Simulation summary

ScMnFe (Imma) by r²SCAN -> stiffness coefficient c11 121 GPa, stiffness coefficient c12 37.7 GPa, stiffness coefficient c13 44.7 GPa, stiffness coefficient c22 186 GPa, stiffness coefficient c23 39.6 GPa, stiffness coefficient c33 130 GPa
Ba3SiS5 (I4/mcm) by r²SCAN+rVV10 -> incompressibility 46 GPa
Tb3Cu4Si4 (Immm) by r²SCAN -> modulus of rigidity 81.5 GPa, E 198 GPa, Poisson's ratio (μ) 0.21, D_calc 7.58 g/cc, bulk modulus 115 GPa, elastic anisotropy index Aᵁ 0.10
SrCaAgTe3 (Cmcm) by r²SCAN+rVV10 -> heat of formation -1.24 eV per atom
La2YCu2Al7 (R-3m) by r²SCAN -> volume-specific absorption cross-section σ_abs/V of a small sphere in H₂O (400–700 nm) 11 μm²/μm³, volume-specific absorption cross-section σ_abs/V of a small sphere in H₂O (700–1350 nm) 3.6 μm²/μm³
Ba2SnAs2 (P4/mbm) by r²SCAN+rVV10 -> V/N 30.6 Å³ per atom
C17H13FO4S (P-1) by r²SCAN + spin-orbit coupling -> spin-splitting energy ΔE (VB) 0.00 meV, coefficient α of the SOC-induced valence-band spin splitting 0.00 eV Å, conduction-band spin splitting 0.00 meV, conduction-band spin-splitting coefficient α 0.00 eV Å
Ra2EuUO6 (P21/c) by r²SCAN (remark: One compound that might be among its lowest competing phases, Ra17U11O42 (structure by analogy, space group P-1, with 70 atoms in its primitive cell), went uncalculated, so the energy above the hull may be too low) -> formation energy relative to the convex hull 0.0 meV/atom
CsClO3 (R3m) by r²SCAN -> incompressibility 18 GPa
Th2RhB10 (Pbam) by r²SCAN -> occupation n_6d per Th atom 2.2, Th 6d-band center vs. EF (occupied states) -4.49 eV, occupation n_5f per Th atom 0.7, Th 5f-band center vs. EF (occupied states) -2.60 eV, occupation n_4d per Rh atom 7.9, Rh 4d-band center vs. EF (occupied states) -3.96 eV
Li2Ba2UO6 (R-3m) by r²SCAN -> conduction-band density-of-states effective mass 45 m_0, CB effective density of states at room temperature 7.6e+21 per cm³, E_CB2 − E_CB1 0.78 eV, hole effective mass mh* 5.7 m_0, m*_DOS,h 15 m_0, effective DOS Nv (T = 300 K) 1.4e+21 per cm³
Li2Pb2CuB4O10 (C2/c) by r²SCAN shifted to the HSE06 gap -> threshold energy for direct absorption of 1 per micrometer 4.23 eV, calculated absorption onset energy minus bandgap 0.03 eV, threshold energy for direct absorption of 10 per micrometer 5.36 eV, direct absorption coefficient at 589 nm 0.00 per μm, η_max of an ideal 0.5 μm thick solar cell (direct transitions only) 0.0 %
SrCaPtZn (Amm2) by r²SCAN -> real part of the dielectric constant at a wavelength of 633 nm -2.8, imaginary part of the relative permittivity at 633 nm 13
La4ZnAl3 (P4/mmm) by r²SCAN -> average imaginary part of the interband relative permittivity (800–2500 nm) 34
LiTlOs2O8 (C2/m) by r²SCAN -> abs(m_spin) on Os (SOC) 0.29 μ_B, total spin moment M_spin with spin–orbit coupling (SOC) 1.96 μB per formula unit
MnFe (Imma) by r²SCAN -> R(450 nm) 54 %, R(550 nm) 55 %, R(633 nm) 61 %, R(650 nm) 63 %